With PBEsol, we obtain for rhombohedral Pb₃Ge₄ [No. 166] an enthalpy of formation of 0.25 eV/atom.
Calculations on trigonal CdZrSeO₆ [No. 149] with LAK yield an enthalpy of formation of -1.82 eV/atom.
Calculations on tetragonal CsRbGeF₄Br₂ [No. 119] with SevenNet-0 (machine-learned potential) yield an enthalpy of formation of -2.19 eV/atom.
With MS1, we obtain for orthorhombic Ba₂Se₃ [No. 36] an enthalpy of formation of -1.74 eV/atom.